Computed values

monoclinic As$_2$NNi$_2$Sr$_2$ in No. 12, (010)-oriented surface, t$_{film}$ = 5.9 Å by DFT (r2SCAN) → avg. NN distance r$_{NN}$ 2.146 angstrom, distance between the top and bottom atomic planes of the slab 4.257 angstrom, shortest nearest-neighbor distance 1.710 angstrom
tetragonal CuMn$_4$Ti$_5$ in No. 123, (110)-oriented surface, t$_{film}$ = 4.2 Å by DFT (r2SCAN) (remark: doubtful) → work function Φ 4.12 eV
rhombohedral I$_2$OTh in No. 160, neutral point defect $\mathrm{V_{I}}$ (site 2 of 2), calculated in a cell of 28 atoms by TPSSh → calculated widest band gap in the vicinity of the Fermi level 1.861 eV, max. atomic spin moment m$_s$ 0.084 μ_B
triclinic Al$_{11}$LaRh in No. 2, neutral point defect $\mathrm{La_{Al}}$ (next to 12 Al, 1 La and 1 Rh), vs. pure elements, 26 atoms/cell by r2SCAN+rVV10 (remark: doubtful: it includes the strain energy of another functional's geometry) → defect formation energy 0.50 eV